1. TcK3C4N4O2 (P-1), neutral K vacancy defect (4-fold site), cell size N_atoms = 28: r2SCAN meta-GGA net spin moment of the cell 1 μB, largest spin moment on one atom 0.253 μB
2. Ga7AlTeSe7 (P3m1), neutral Ga vacancy (site 4 of 7), 48-atom cell: DFT-LDA (remark: doubtful) net spin moment of the cell 0.000 μB, largest spin moment on one atom 0.000 μB
3. Zn2Cd3Mg3O8 (Amm2), neutral Mg vacancy defect (site 2 of 3), cell size N_atoms = 32: LC-ωPBE net spin moment of the cell 2 μB
4. Ga8P3As5 (Cm), neutral P vacancy defect (site 1 of 3), cell size N_atoms = 32: M05 (remark: doubtful) net spin moment of the cell 0.000 μB, largest spin moment on one atom 0.000 μB
5. SrAl4O7 (C2/c), In substituting for Sr, 1 in 4: AM05 net spin moment of the cell 1 μB, largest spin moment on one atom 0.463 μB
6. tetragonal TiPbO3, As incorporated on the O sublattice (1-fold site), substituted fraction x = 1/18: r²SCAN+rVV10 net spin moment of the cell 1 μB, largest spin moment on one atom 0.311 μB
7. MgZn5S3Te3 (P3m1), neutral Zn-on-Te antisite (site 3 of 3), 36-atom cell: r2SCAN meta-GGA net spin moment of the cell 1.981 μB, largest spin moment on one atom 0.231 μB
8. cubic Mg3N2, Br incorporated on the N sublattice (site 2 of 2), substituted fraction x = 1/16: r²SCAN+rVV10 (remark: doubtful: the moment doesn't fit the electron count, so bands are partly filled on this k-mesh) net spin moment of the cell 0.889 μB, largest spin moment on one atom 0.028 μB
9. akimotoite (MgSiO3) (R-3), Cd substituting for Si, 1 in 8: r²SCAN+D3(BJ)-ATM net spin moment of the cell 2 μB, largest spin moment on one atom 0.270 μB
10. double perovskite La2MgGeO6, Cu incorporated on the Ge sublattice, substituted fraction x = 1/4: PBEsol+SOC net spin moment of the cell 0.992 μB, largest spin moment on one atom 0.434 μB, largest orbital moment on one atom, in size 0.032 μB
11. SnZrSe4 (I-4), Sb incorporated on the Sn sublattice, substituted fraction x = 1/5: r2SCAN meta-GGA net spin moment of the cell 1 μB, largest spin moment on one atom 0.101 μB
12. Al5Ga3As8 (Pm), neutral Al vacancy defect (site 3 of 5), cell size N_atoms = 32: rSCAN (remark: doubtful: the moment doesn't fit the electron count, so bands are partly filled on this k-mesh) net spin moment of the cell 1.359 μB, largest spin moment on one atom 0.185 μB